Computed values

crystal & system & functional & remark & fragmentation energy at 0 K [eV] \\
\hline
the gas-phase dissociation MoO(acac)2⁺ → MoO(acac) + acac⁺ (rearranged) & acac: acetylacetonato & ωB97M-V//ωB97X-D3(BJ) & not checked against measurements; far from the other functionals; a ground state's spin is unsure & 7.02 \\
gas-phase dissociation MoCp(OH)2⁻ → MoCp(OH)⁻ + OH & - & ωB97M-V//ωB97X-D3(BJ) & not checked against measurements & 4.23 \\
the gas-phase dissociation SiMe2(NHSiMe3)⁺ → SiMe2⁺ + NHSiMe3 & - & ωB97M-V//ωB97X-D3(BJ) & not checked against measurements & 6.05 \\
TeOF⁺ → O⁺ + TeF in the gas phase & - & ωB97M-V//ωB97X-D3(BJ) & not checked against measurements & 8.08 \\